Simulation summary

silicon (P-1, no. 2), substitutional B impurity (site 2 of 4), site fraction 1/32 | MACE-MPA-0 (machine-learned potential) | substitution energy 0.97 eV